At the PBEsol+U+V (U and V by linear response) level, Rb₂FeO₃ (Cmcm) (element: Fe) shows a PBEsol+U+V max. site moment of 3.10 μ_B.

According to PBEsol+U+V (U and V by linear response), AlV₂O₄ (I4₁md) (element: V) has a PBEsol+U+V max. site moment of 1.89 μ_B.

At the PBEsol+U+V (U and V by linear response) level, Ca₂Ni₃F₁₂ (R3̄) (element: Ni) shows a PBEsol+U+V max. site moment of 1.73 μ_B.